1. gas-phase dissociative ionization e⁻ + PMe2(SMe) → PMe2 + SMe⁺ + 2 e⁻: ωB97M-V//ωB97X-D3(BJ) (remark: not checked against measurements) 0 K thermochemical threshold energy 12.07 eV
2. a-InGaZnO4 (cooling rate 3 K/ps), Ga atom (bonded to 5 O; 3.89 Å from the defect) at an O vacancy (charge +2; the missing O was bonded to 1 In, 1 Ga and 2 Zn; nearest metals Ga at 1.9 Å, In at 2.1 Å, Zn at 2.5 Å, Zn at 2.5 Å and In at 3.7 Å): HSE06 on r2SCAN geometries (remark: such values missed their lab check; a learned potential made the glass) ⁷¹Ga quadrupolar coupling constant C_Q 22.2 MHz